Computed values

When praseodymium(III) hydride (space group C2/m) is calculated with PBEsol (remark: 4f levels left out), the computed E<sub>gap</sub> is 0.65 eV.